Calculated properties

O hopping along Si³⁺-O-Si⁴⁺ at a Si(001)/SiO2 interface, model A (across 12: Si-O-Si 140°)
functional: PET-MAD (a learned potential)
reaction energy ΔE for the diffusion step: 0.000 eV
migration barrier height ΔEm: 0.691 eV

B hopping along Si³⁺-Si³⁺-O at a Si(001)/SiO2 interface, model B (entry 2: Si-Si 2.26 Å, Si-O-Si 125°)
functional: r2SCAN (CP2K, on a learned potential's structure)
reaction energy ΔE for the diffusion step: -2.97 eV
migration barrier height ΔEm: 0 eV

Si⁰–Si³⁺–O diffusion step of silicon at the interface between (110)-oriented silicon and SiO2 (structural model D, entry 18, 2.36 Å Si–Si separation, 129° Si–O–Si angle)
functional: PET-MAD (a learned potential)
reaction energy ΔE for the diffusion step: 0.543 eV
migration barrier height ΔEm: 1.21 eV